Computed values

Task: estimate the rev-vdW-DF2 result for cyclo[C(C(CH)(CH2))CCHC(CH2)CHCH]* + O* → cyclo[C(C(C)(CH2))CCHC(CH2)CHCH]* + OH* on Ru(10-15).
Answer: C–H distance in the transition state, breaking bond 1.40 Å, TS H···O distance (bond formation) 1.27 Å, absolute value of the transition-state imaginary frequency, frozen slab 1615 cm^-1, net adsorbate charge at the transition state from Bader analysis -2.01 e and zero-point energy correction to the forward activation energy -0.15 eV